Calculated properties

TaTiW5Mo [R3m] was studied in optB86b-vdW (remark: doubtful: it includes the strain energy of another functional's geometry), where its ΔH_f equals -0.1 eV per atom. Within rev-vdW-DF2, Cu2CdSnO4 [I4mm] is found to have a ΔH_f of -0.9 eV per atom. Within PBEsol, Al3SbAs2 [I-4m2] is found to have a ΔH_f of -0.3 eV per atom. Within LDA, Pb2Zr2SSe5 [Amm2] (remark: doubtful: it includes the strain energy of another functional's geometry) is found to have a ΔH_f of -0.8 eV per atom. Ta2W3VC6 [Cm, #8] was studied in WC (remark: doubtful: it includes the strain energy of another functional's geometry), where its ΔH_f equals -0.3 eV per atom. Mn2SbBi [P-6m2] was studied in LDA (remark: doubtful: it includes the strain energy of another functional's geometry), where its ΔH_f equals 0.2 eV per atom. FeSi (iron monosilicide) [P6_3/mmc, #194] was studied in LDA (remark: doubtful: it includes the strain energy of another functional's geometry), where its ΔH_f equals 0.3 eV per atom. When FeSi (P213) is measured, the formation enthalpy is -78.8 kJ/mol (298.15 K). Within r2SCAN, WMoO6 [Cmmm] is found to have a ΔH_f of -2.1 eV per atom. BeMg3Hg3Se7 [R3m, #160] was studied in LDA, where its ΔH_f equals -0.7 eV per atom. In5P3As2 [R3m] was studied in PBEsol, where its ΔH_f equals -0.2 eV per atom. Within LDA, SrTi2SnO6 [P4/mmm, #123] (remark: doubtful: it includes the strain energy of another functional's geometry) is found to have a ΔH_f of -3.1 eV per atom. PtNi3Ge4 [Pm, #6] was studied in PBE, where its ΔH_f equals -0.3 eV per atom. Within PBEsol, YSi2NbO8 [I-4m2] (remark: doubtful: it includes the strain energy of another functional's geometry) is found to have a ΔH_f of -3.0 eV per atom. Pr2Ni2O5 [Pbam, #55] was studied in PBE+U, where its ΔH_f equals -2.5 eV per atom. Within PET-OMat-S (machine-learned potential), CoCuSi2 [Pmn21] (remark: doubtful: it relaxed to a cell whose proportions differ from the given one's by over 8%) is found to have a ΔH_f of -0.2 eV per atom. Within MACE-MPA-0 (machine-learned potential), Fe5Co3 [Im-3m] is found to have a ΔH_f of 0.0 eV per atom. Within r2SCAN, BaPbTi2O6 [P4mm] is found to have a ΔH_f of -3.0 eV per atom. Os2GaP [P2_1, #4] was studied in PBE, where its ΔH_f equals -0.1 eV per atom. Li2MnRhF7 [Ima2, #46] was studied in PBE+U, where its ΔH_f equals -2.6 eV per atom. Within MACE-MPA-0 (machine-learned potential), ZrCo6Ge6 [P6/mmm, #191] is found to have a ΔH_f of -0.3 eV per atom. Co2NiSi6 [Cmcm] was studied in PET-OMat-S (machine-learned potential), where its ΔH_f equals -0.4 eV per atom. TiTaO4 [R-3m, #166] was studied in PBEsol, where its ΔH_f equals -2.8 eV per atom. Sc4InAlN6 [Cm, #8] was studied in TPSS (remark: doubtful: it includes the strain energy of another functional's geometry), where its ΔH_f equals -1.4 eV per atom. NiCu [I4_1/amd, #141] was studied in MACE-MPA-0 (machine-learned potential), where its ΔH_f equals 0.0 eV per atom.